{"compound": "C10H10AuN2Te8", "space_group": "P-1", "method": "rev-vdW-DF2", "atomic volume [Å³ per atom]": 18.0}
{"compound": "HfTi3CN2", "space_group": "P1", "method": "r²SCAN", "a-axis length [Å]": 5.880, "lattice constant b [Å]": 5.940, "unit-cell parameter c [Å]": 6.093, "density [g/cm^3]": 7.356, "average nearest-neighbor distance [Å]": 2.098, "minimum distance from C to its nearest neighbors [Å]": 2.081}
{"compound": "MnNi2As", "space_group": "P4/mmm", "system": "-2.4% biaxial strain in the (001) plane, other dimensions held", "method": "r²SCAN", "magnetization M [μB per atom]": 0.00}
{"compound": "PdSiSe3", "space_group": "C2/m", "system": "+2% uniaxial strain along [100], other dimensions held", "method": "r2SCAN+rVV10", "calculated band gap [eV]": 1.18}